PET-MAD-S 1.6 (machine-learned potential) predicts that Sn2SiGe (P-4m2) has an energy of mixing ΔE_mix (reference states: SiGe3 and Sn3Si, both in space group P-4m2) of 13.75 meV per atom.